r²SCAN+rVV10 run on amorphous SiO2 with 4.1 OH per nm², band of the O-H stretch of hydrogen-bonded OH bonded to Si (the lower in wavenumber of 2 such; one mode per cell) at the reacting site after the step O-SiHCl2* + H2O → O-SiHCl(OH)* + HCl (earlier: SiHCl3 binds at O-H and loses Cl as HCl), 1.5 nm² cell (remark: such values missed their lab check in r2SCAN+rVV10; one small patch, and a learned potential made the glass; the product may have lower forms; rough for a hydrogen-bonded group) finished: anharmonic vibrational frequency in the Morse approximation = 2937 cm⁻¹